Simulation summary

According to r²SCAN, fluorine trapped by the niobium vacancy in niobium monocarbide (space group Fm-3m) (F surrounded by 5 Nb and 7 C, with matrix C pushed off the regular sites) has a d_min(F-Nb) of 2.39 angstrom, a d_min(F-C) of 2.96 angstrom, an off-centre distance of fluorine from the closest ideal carbon site (vacated) of 0.08 angstrom and an off-centre distance of F from the nearest Nb vacancy site of 2.3 angstrom.